Calculated properties

compound & case & method & remark & thermochemical threshold energy at 0 K [eV] \\
\hline
the gas-phase ion-pair formation e⁻ + RhCp(vtms)(CO) → RhCp(CO)⁻ + SiMe3(vinyl)⁺ + e⁻ & vtms: vinyltrimethylsilane & B2GP-PLYP-D3(BJ)//ωB97X-D3(BJ) & not checked against measurements & 9.84 \\
Cl-atom loss on electron ionization of gaseous TiCl4(OH2) (products: TiCl3(OH2)⁺ + Cl + 2 e⁻) & - & CCSD(T)//ωB97X-D3(BJ) & not checked against measurements; some of this molecule's thresholds have a large triples correction & 10.80 \\
gas-phase dissociative electron attachment e⁻ + Hf(CF3)(NMe2)3 → Hf(CF3)(NMe2)2 + NMe2⁻ & - & ωB97M-V//ωB97X-D3(BJ) & not checked against measurements & 3.90 \\
gas-phase dissociative ionization e⁻ + SnMe2(NMe2) → SnMe2 + NMe2⁺ (rearranged) + 2 e⁻ & - & B2GP-PLYP-D3(BJ)//ωB97X-D3(BJ) & not checked against measurements & 7.32 \\
gas-phase dissociative electron attachment e⁻ + B(OEt)3 → B(OEt)2⁻ + OEt & - & CCSD(T)//ωB97X-D3(BJ) & not checked against measurements; a structure keeps a stray imaginary mode & 5.30 \\
gas-phase dissociative ionization e⁻ + TeCl(OSiMe3) → Te(OSiMe3) + Cl⁺ + 2 e⁻ & - & PBE0-D3(BJ)//ωB97X-D3(BJ) & not checked against measurements & 15.71 \\
the gas-phase dissociative ionization e⁻ + BCpMe2 → BMe2⁺ + Cp + 2 e⁻ & - & CCSD(T)//ωB97X-D3(BJ) & not checked against measurements & 9.78 \\
gas-phase dissociative electron attachment e⁻ + MoO2H(iPr-amd) → Mo(O)H(iPr-amd)⁻ + O & iPr-amd: N,N'-diisopropylacetamidinato & PBE0-D3(BJ)//ωB97X-D3(BJ) & not checked against measurements & 5.57 \\
gas-phase dissociative ionization e⁻ + Ni(NMe2) → Ni + NMe2⁺ (rearranged) + 2 e⁻ & - & ωB97M-V//ωB97X-D3(BJ) & not checked against measurements; the double hybrid and the other functionals disagree & 8.00 \\
the gas-phase dissociative ionization e⁻ + S(OH)(OtBu) → S(OH) + OtBu⁺ (rearranged) + 2 e⁻ & - & PBE0-D3(BJ)//ωB97X-D3(BJ) & not checked against measurements & 8.59 \\
reaction WF2Cl4(g) + e⁻ → WF2Cl3⁺(g) + Cl⁻(g) + e⁻ & - & CCSD(T)//ωB97X-D3(BJ) & not checked against measurements; some of this molecule's thresholds have a large triples correction & 7.50 \\
gas-phase dissociative ionization e⁻ + La(OEt)3 → La(OEt)2⁺ + OEt + 2 e⁻ & - & ωB97M-V//ωB97X-D3(BJ) & not checked against measurements; a structure keeps a stray imaginary mode & 9.30 \\
the gas-phase dissociative electron attachment e⁻ + MgCp(vinyl) → MgCp + C2H3⁻ & - & PBE0-D3(BJ)//ωB97X-D3(BJ) & not checked against measurements & 2.40 \\
the gas-phase ion-pair formation e⁻ + W(CO)4 → W(CO)3⁻ + CO⁺ + e⁻ & - & CCSD(T)//ωB97X-D3(BJ) & not checked against measurements & 13.89 \\
gas-phase dissociative ionization e⁻ + SbH(tBu)2 → SbH(tBu)⁺ (rearranged) + tBu + 2 e⁻ & - & ωB97M-V//ωB97X-D3(BJ) & not checked against measurements & 9.55 \\
gas-phase dissociative ionization e⁻ + SnH3(NEt2) → SnH2(NEt2)⁺ + H + 2 e⁻ & - & CCSD(T)//ωB97X-D3(BJ) & not checked against measurements & 9.46 \\
gas-phase dissociative ionization e⁻ + Hf(NH2)3(NMe2) → Hf(NH2)3⁺ + NMe2 + 2 e⁻ & - & CCSD(T)//ωB97X-D3(BJ) & not checked against measurements & 9.94 \\
the gas-phase dissociative ionization e⁻ + Nb(NMe2)3 → Nb(NMe2)2 + NMe2⁺ (rearranged) + 2 e⁻ & - & r²SCAN-D4//ωB97X-D3(BJ) & not checked against measurements & 9.16 \\
gas-phase dissociative ionization e⁻ + ZrCl3(NMe2) → ZrCl3 + NMe2⁺ (rearranged) + 2 e⁻ & - & ωB97M-V//ωB97X-D3(BJ) & not checked against measurements & 9.58 \\
the gas-phase dissociative ionization e⁻ + P(SMe)3 → P(SMe)2 + SMe⁺ (rearranged) + 2 e⁻ & - & r²SCAN-D4//ωB97X-D3(BJ) & not checked against measurements & 10.45 \\
gas-phase dissociative electron attachment e⁻ + IrCp(vtms) → Ir(vtms) + Cp⁻ & vtms: vinyltrimethylsilane & B2GP-PLYP-D3(BJ)//ωB97X-D3(BJ) & not checked against measurements & 2.63 \\
gas-phase dissociative electron attachment e⁻ + PdCp(allyl) → Pd(allyl)⁻ (rearranged) + Cp & - & CCSD(T)//ωB97X-D3(BJ) & not checked against measurements & 2.44 \\
the gas-phase dissociative ionization e⁻ + Hf(OMe)4(NMe3) → Hf(OMe)3(NMe3)⁺ + OCH3 + 2 e⁻ & - & r²SCAN-D4//ωB97X-D3(BJ) & not checked against measurements & 8.81 \\
gas-phase dissociative electron attachment e⁻ + MoO2(NEtMe) → MoO(NEtMe) + O⁻ & - & CCSD(T)//ωB97X-D3(BJ) & not checked against measurements; some of this molecule's thresholds have a large triples correction & 5.36 \\
dissociative ionization of gaseous Y(OAc)3 by electron impact to give Y(OAc)2, rearranged OAc⁺ and 2 outgoing electrons & - & ωB97M-V//ωB97X-D3(BJ) & not checked against measurements & 13.87 \\
gas-phase ion-pair formation e⁻ + CoCl2(thf) → CoCl(thf)⁺ + Cl⁻ + e⁻ & thf: tetrahydrofuran & B2GP-PLYP-D3(BJ)//ωB97X-D3(BJ) & not checked against measurements & 7.15 \\
gas-phase ion-pair formation e⁻ + SnMe3(O2CH) → SnMe3⁺ + O2CH⁻ + e⁻ & - & CCSD(T)//ωB97X-D3(BJ) & not checked against measurements & 7.23 \\
dissociative ionization of isolated PdF(2,4-pentanedionate) by electron impact, forming PdF plus a rearranged 2,4-pentanedionate cation and 2 electrons & acac: acetylacetonato & PBE0-D3(BJ)//ωB97X-D3(BJ) & not checked against measurements & 11.15 \\
gas-phase dissociative electron attachment e⁻ + Mo(C2Me2)(CO)5 → Mo(C2Me2)(CO)4⁻ + CO & C2Me2: 2-butyne & ωB97M-V//ωB97X-D3(BJ) & not checked against measurements & 0.13 \\
gas-phase dissociative electron attachment e⁻ + Co(CO)2(NO)(NCMe) → Co(CO)2(NCMe)⁻ + NO & NCMe: acetonitrile & ωB97M-V//ωB97X-D3(BJ) & not checked against measurements; the double hybrid and the other functionals disagree; spin-contaminated & 0.13 \\
gas-phase dissociative electron attachment e⁻ + Nb(O)HEt2 → Nb(O)Et2 + H⁻ & - & B2GP-PLYP-D3(BJ)//ωB97X-D3(BJ) & not checked against measurements & 2.51 \\
gas-phase ion-pair formation e⁻ + TiCl2(NMe2)2 → TiCl2(NMe2)⁻ + NMe2⁺ (rearranged) + e⁻ & - & r²SCAN-D4//ωB97X-D3(BJ) & not checked against measurements & 8.20 \\